[r2SCAN + SOC] Cs₃Li₂CeCl₉ [#164]: r2SCAN+SOC band gap = 0.84 eV
[r2SCAN + SOC] C₆H₇ClN₂O₂ [#2]: r2SCAN+SOC band gap = 3.23 eV
[r2SCAN + SOC] C₉H₄N₂O₄Pb [#14]: r2SCAN+SOC band gap = 3.29 eV
[r2SCAN + SOC] CaTi(BO₃)₂ [#148]: r2SCAN+SOC band gap = 3.56 eV
[r2SCAN + SOC] AlVO₄ [#30]: r2SCAN+SOC band gap = 2.12 eV
[r2SCAN + SOC] LaOF [F-43m]: r2SCAN+SOC band gap = 5.27 eV
[r2SCAN + SOC] K₂UZrO₆ [#225]: r2SCAN+SOC band gap = 2.03 eV
[r2SCAN + SOC] Cs₂CeTe₃O₁₂ [#166]: r2SCAN+SOC band gap = 2.08 eV
[r2SCAN + SOC] Ba₇Sn(BO₃)₆ [#148]: r2SCAN+SOC band gap = 4.32 eV
[r2SCAN + SOC] C₁₀H₈ClCuN₂S [#2]: r2SCAN+SOC band gap = 1.32 eV
[r2SCAN + SOC] CuBr [#194]: r2SCAN+SOC band gap = 0.80 eV; vs experiment: CuBr (zinc blende, F-43m): band gap = 2.91 eV (300 K)
[r2SCAN + SOC] Ca₃GaAs₃ [#64]: r2SCAN+SOC band gap = 0.66 eV
[r2SCAN + SOC] InGaSeS₂ [#36]: r2SCAN+SOC band gap = 1.94 eV
[r2SCAN + SOC] Rb₂KNaO₂ [#72]: r2SCAN+SOC band gap = 2.41 eV
[r2SCAN + SOC] ZnSnF6 [R-3]: r2SCAN+SOC band gap = 4.64 eV
[r2SCAN + SOC] Ba12Cl5F19 [P-62m]: r2SCAN+SOC band gap = 6.51 eV
[r2SCAN + SOC] MoTeSe [#164]: r2SCAN+SOC band gap = 0.61 eV
[r2SCAN + SOC] Li₃Mg₂F₇ [#36]: r2SCAN+SOC band gap = 8.57 eV
[r2SCAN + SOC] KAg2Cd2F7 [Imm2]: r2SCAN+SOC band gap = 1.15 eV
[r2SCAN + SOC] C₁₆H₁₅FN₂Pd [#15]: r2SCAN+SOC band gap = 2.67 eV
[r2SCAN + SOC] Li5AlSi2O8 [C2]: r2SCAN+SOC band gap = 5.49 eV
[r2SCAN + SOC] SrPa₂N₄ [#63]: r2SCAN+SOC band gap = 0.97 eV
[r2SCAN + SOC] KYGe2O6 [C2/c]: r2SCAN+SOC band gap = 4.35 eV
[r2SCAN + SOC] CaZn(AsO4)F [C2/c]: r2SCAN+SOC band gap = 4.01 eV
[r2SCAN + SOC] Na3Ag3P2 [R-3m]: r2SCAN+SOC band gap = 0.56 eV
[r2SCAN + SOC] NaBa₃NbO₆ [#167]: r2SCAN+SOC band gap = 3.62 eV
[r2SCAN + SOC] LiOH·H₂O [#12]: r2SCAN+SOC band gap = 5.56 eV
[r2SCAN + SOC] Ce2N2Se [P-3m1]: r2SCAN+SOC band gap = 1.07 eV
[r2SCAN + SOC] NaCuTiO3 [Pnma]: r2SCAN+SOC band gap = 1.74 eV
[r2SCAN + SOC] C₃₂H₂₂F₁₀N₂O₆ [#2]: r2SCAN+SOC band gap = 2.80 eV
[r2SCAN + SOC] Cs₂HPO₄·2H₂O [#14]: r2SCAN+SOC band gap = 5.49 eV
[r2SCAN + SOC] La3SbSe6 [Cmc21]: r2SCAN+SOC band gap = 1.36 eV